First-principles data

Crystal  Space group  Case  Functional  V0 (PBEsol) [Å3/atom]  E_f (PBEsol) [eV/atom]  Largest atomic magnetic moment calculated with the PBEsol functional [μ_B]
UBC  Pnma, no. 62  compare: structure  DFT (PBEsol)  11.49  -0.417  0.00